First-principles data

Calculations on Bi substituting for Ti in HfTiO4 in I-4m2 (1 in 5) with GGA-PBE (remark: doubtful) yield a ΔE_sub of 7.00 eV. With PET-MAD-S 1.6 (machine-learned potential), we obtain for Zn incorporated on the In sublattice in trigonal indium gallium telluride (InGa3Te4) in P3m1 (1 of 4 replaced) (remark: doubtful: it includes the strain energy of another functional's geometry) a ΔE_sub of 0.43 eV. With r²SCAN, we obtain for Cu incorporated on the Co sublattice (4-fold site) in cubic cobalt oxide (Co5O8) in F-43m (1 of 10 replaced) (remark: doubtful: it includes the strain energy of another functional's geometry) a ΔE_sub of 1.22 eV. With r²SCAN, we obtain for Nb incorporated on the Ta sublattice in trigonal Hf3TaSe7Te in P3m1 (1 of 4 replaced) (remark: doubtful: it includes the strain energy of another functional's geometry) a ΔE_sub of -0.22 eV. Calculations on Bi incorporated on the Sn sublattice in orthorhombic SnSi3CGe3 in Pmm2 (1 of 4 replaced) with GGA-PBEsol yield a ΔE_sub of 0.66 eV. Calculations on Si incorporated on the As sublattice (next to 2 Al and 2 In) in tetragonal indium aluminum arsenide (In2AlAs3) in I-4m2 (1 of 15 replaced) with r²SCAN yield a ΔE_sub of 2.11 eV. Calculations on Ge substituting for Ga in GaP in R-3m (1 in 26) with MACE-MPA-0+D3(BJ) (machine-learned potential) yield a ΔE_sub of 0.55 eV. Calculations on Cl incorporated on the B sublattice in tetragonal YB2C2 in P4/mbm (1 of 16 replaced) with GGA-PBE (remark: doubtful: it includes the strain energy of another functional's geometry) yield a ΔE_sub of 5.53 eV. With r²SCAN, we obtain for Bi incorporated on the Se sublattice (next to 3 W) in trigonal WTaSe2Te2 in P3m1 (1 of 8 replaced) (remark: doubtful: it includes the strain energy of another functional's geometry) a ΔE_sub of 2.21 eV. Calculations on Ag incorporated on the Zn sublattice in cubic Li4Zn4As3P in P-43m (1 of 8 replaced) with PET-MAD-S 1.6 (machine-learned potential) yield a ΔE_sub of 1.07 eV. Calculations on Al incorporated on the Si sublattice (site 1 of 5) in rhombohedral Ge7Si5 in R3 (1 of 10 replaced) with revTPSS (remark: doubtful: it includes the strain energy of another functional's geometry) yield a ΔE_sub of 0.50 eV. With GGA-PBE, we obtain for V substituting for Ta (site 3 of 3) in Ti3Ta3C4Si2 in P3m1 (1 in 12) a ΔE_sub of 0.60 eV. With GGA-PBEsol, we obtain for Si incorporated on the Ga sublattice in cubic Cr-Ga compound Cr3Ga in Pm-3n (1 of 8 replaced) a ΔE_sub of -1.30 eV. With GGA-PBE, we obtain for Pb substituting for In in InGaAl2P4 in Pm (1 in 4) (remark: doubtful) a ΔE_sub of 1.62 eV. With DFT-LDA, we obtain for Zr incorporated on the In sublattice in corundum-type diindium trioxide in R-3c (1 of 12 replaced) (remark: doubtful: it includes the strain energy of another functional's geometry) a ΔE_sub of -4.20 eV. With DFT-LDA, we obtain for S incorporated on the B sublattice in α-molybdenum diboride (1 of 16 replaced) (remark: doubtful: it includes the strain energy of another functional's geometry) a ΔE_sub of 3.63 eV. With MACE-MPA-0 (machine-learned potential), we obtain for C incorporated on the N sublattice (next to 1 Ge and 2 Si) in hexagonal Ge3Si3N8 in P-6 (1 of 24 replaced) a ΔE_sub of 2.47 eV. Calculations on P incorporated on the O sublattice (1-fold site) in cubic Zn4SnSiO8 in F-43m (1 of 32 replaced) with r²SCAN yield a ΔE_sub of 5.83 eV. With PET-OMat-S (machine-learned potential), we obtain for Mg incorporated on the Ga sublattice (site 2 of 2) in rhombohedral scandium gallium aluminum oxide (ScGa2AlO6) in R3 (1 of 8 replaced) a ΔE_sub of -0.67 eV. Calculations on As incorporated on the Se sublattice (site 2 of 4) in rhombohedral dialuminum triselenide in R3 (1 of 24 replaced) with GGA-PBEsol yield a ΔE_sub of 1.08 eV. Calculations on C incorporated on the N sublattice in monoclinic calcium gold nitride (Ca2AuN) in P21/m (1 of 8 replaced) with MACE-MPA-0 (machine-learned potential) yield a ΔE_sub of 3.40 eV. With PBE+D3, we obtain for C substituting for N in Li3N in P6/mmm (under +1% of biaxial strain in the (0001) plane, 1 in 8) (remark: doubtful: it includes the strain energy of another functional's geometry) a ΔE_sub of 3.85 eV. With DFT-LDA, we obtain for Al incorporated on the Ge sublattice in trigonal germanium(IV) selenide in P-3m1 (1 of 9 replaced) (remark: doubtful: it includes the strain energy of another functional's geometry) a ΔE_sub of -1.30 eV. With GGA-PBE, we obtain for a Sb substitutional (site 2 of 2) in monoclinic elemental selenium in C2 (+2% biaxial strain in the (11-20) plane, 1/24 doping) (remark: doubtful: it includes the strain energy of another functional's geometry) a ΔE_sub of -0.16 eV. Calculations on Cu incorporated on the Zn sublattice in rhombohedral cadmium zinc sulfide (CdZnS2) in R3m (1 of 7 replaced) with GGA-PBEsol yield a ΔE_sub of 1.79 eV. Calculations on Li incorporated on the Cd sublattice in trigonal cadmium mercury sulfide (CdHg2S3) in P3m1 (1 of 4 replaced) with GGA-PBE (remark: doubtful) yield a ΔE_sub of -0.08 eV. With PW91, we obtain for Mg incorporated on the Ag sublattice in cubic Li-Ag-Sn compound Li2AgSn in F-43m (1 of 8 replaced) (remark: doubtful: it includes the strain energy of another functional's geometry) a ΔE_sub of 0.01 eV. Calculations on B incorporated on the Si sublattice in tetragonal carborundum in I-4m2 (-1.2% biaxial strain in the (001) plane, 1/16 doping) with GGA-PBE yield a ΔE_sub of 2.21 eV. Calculations on As incorporated on the Si sublattice in hexagonal lanthanum copper silicide (LaCuSi) in P63/mmc (1 of 8 replaced) with GGA-PBE (remark: doubtful: it includes the strain energy of another functional's geometry) yield a ΔE_sub of -1.23 eV. With GGA-PBE, we obtain for Li incorporated on the Ni sublattice in rhombohedral nickel monoaluminide in R-3m (1 of 16 replaced) a ΔE_sub of 0.79 eV. With r²SCAN, we obtain for Al substituting for Si in HfVSi in P4/nmm (1 in 8) a ΔE_sub of 1.69 eV. Calculations on Ge incorporated on the Ga sublattice (site 1 of 4) in trigonal Ga4Se3S in P3m1 (1 of 16 replaced) with PET-OMat-S+D3(BJ) (machine-learned potential) yield a ΔE_sub of 1.06 eV.